Computed values

Compound, Case, Method, Remark, Result
W diffusion along the coincidence interface of Ru(0001) with bcc Ta(110), "matched at 6:5 surface cells, rotated by 19.5°, Ta strained by 0.2% and -1.8%", r2SCAN meta-GGA, "this method missed its lab check; an idealized interface; metastable, as the host can rebuild around the defect", "sum of migration energy along [2-1-10] and any defect formation energy 4.04 eV; sum of migration energy along [01-10] and any defect formation energy 4.26 eV; activation energy in the easiest direction minus the bulk value -1.23 eV; activation enthalpy of s·δ·Dgb relative to volume diffusion, lowest-energy direction -1.33 eV"
intergranular diffusion of Cu along the Σ5 (210)[001] symmetrical tilt boundary in fcc Rh, -, r2SCAN meta-GGA, this method missed its lab check, "sum of migration energy along [001] and any defect formation energy 1.60 eV; sum of migration energy along [1-20] and any defect formation energy 2.09 eV; activation energy in the easiest direction minus the bulk value -1.84 eV; activation enthalpy of s·δ·Dgb relative to volume diffusion, lowest-energy direction -2.04 eV"
Co diffusion along the coincidence interface of Cu(111) with β-Si3N4(0001), "9:1 coincidence cell, rotation angle 0°, Si3N4 strained by -0.3% and -0.3%", GGA-PBEsol, the same calculation in r2SCAN missed its lab check; an idealized interface, "sum of migration energy along [-101] and any defect formation energy 2.42 eV; sum of migration energy along [1-21] and any defect formation energy 2.42 eV; activation energy in the easiest direction minus the bulk value 0.06 eV; activation enthalpy of s·δ·Dgb relative to volume diffusion, lowest-energy direction -0.39 eV"
S diffusion along the coincidence interface of Cu(111) with C-terminated 3C-SiC(-1-1-1), "13:9 coincidence cell, rotation angle 13.9°, SiC strained by -1.4% and -1.4%", GGA-PBEsol, the same calculation in r2SCAN missed its lab check; an idealized interface; may depend on the cell's width, "sum of migration energy along [-101] and any defect formation energy 2.22 eV; sum of migration energy along [1-21] and any defect formation energy 2.22 eV; activation energy in the easiest direction minus the bulk value 0.61 eV; activation enthalpy of s·δ·Dgb relative to volume diffusion, lowest-energy direction -0.37 eV"
lateral S diffusion within the coincidence-lattice interface of Rh(111) on N-terminated TiN(111), "16:13 coincidence cell, rotation angle 13.9°, TiN strained by -0.4% and -0.4%", r2SCAN meta-GGA, this method missed its lab check; an idealized interface, "sum of migration energy along [-101] and any defect formation energy 1.43 eV; sum of migration energy along [1-21] and any defect formation energy 1.43 eV; activation energy in the easiest direction minus the bulk value -0.74 eV; activation enthalpy of s·δ·Dgb relative to volume diffusion, lowest-energy direction -2.04 eV"
vanadium diffusion along the (10-12)[1-210] symmetric tilt grain boundary in hexagonal close-packed ruthenium, -, RPBE, the same calculation in r2SCAN missed its lab check, sum of migration energy along [1-210] and any defect formation energy 3.63 eV; sum of migration energy along [10-1-1] and any defect formation energy 3.88 eV
S diffusion along the Σ9 (114)[1-10] symmetric tilt grain boundary in fcc Ir, -, r2SCAN meta-GGA, this method missed its lab check, "sum of migration energy along [1-10] and any defect formation energy 0.93 eV; sum of migration energy along [22-1] and any defect formation energy 2.98 eV; activation energy in the easiest direction minus the bulk value -1.79 eV; activation enthalpy of s·δ·Dgb relative to volume diffusion, lowest-energy direction -3.50 eV"
Ga diffusion along the Σ5 (310)[001] symmetric tilt grain boundary in fcc Cu, -, RPBE, the same calculation in r2SCAN missed its lab check, "sum of migration energy along [001] and any defect formation energy 0.68 eV; sum of migration energy along [1-30] and any defect formation energy 0.88 eV; activation energy in the easiest direction minus the bulk value -0.94 eV; activation enthalpy of s·δ·Dgb relative to volume diffusion, lowest-energy direction -1.11 eV"